First-principles data

When monoclinic FePtNi10 (space group C2/m, monoclinic) is calculated with EAM (force field), the V/N is 11.0 Å^3/atom. When tetragonal Zr8CuAgGa2 (space group P422, tetragonal) is calculated with LDA (remark: doubtful: it includes the strain energy of another functional's geometry), the heat of formation is -0.28 eV/atom. We ran RPA@r2SCAN on cubic LiMgPtBi (space group F-43m, cubic) (remark: doubtful: it includes the strain energy of another functional's geometry) and found that its heat of formation is -0.50 eV/atom. We ran MACE-MPA-0 (machine-learned potential) on cubic Cr2Ru (space group Fd-3m, cubic) and found that its heat of formation is 0.06 eV/atom. We ran SevenNet-0 (machine-learned potential) on orthorhombic Sc3Se2S (space group Immm, orthorhombic) (+1% axial strain in the [001] direction) (remark: without LO-TO splitting) and found that its top zone-centre optical mode is 260 cm-1. We ran HSE06 on tetragonal AgCuSc2Se4 (space group I-42m, tetragonal) and found that its heat of formation is -1.18 eV/atom. When monoclinic BaSrPtBr (space group P21/m, monoclinic) (cell parameters taken from BaSrPtI) is calculated with optB86b-vdW, the electronic density of states near the Fermi level (within about 0.2 eV) is 0.406 states/eV per atom. When La8Se3S9 (space group Pm) is calculated with PBEsol, the V/N is 24.8 Å^3/atom.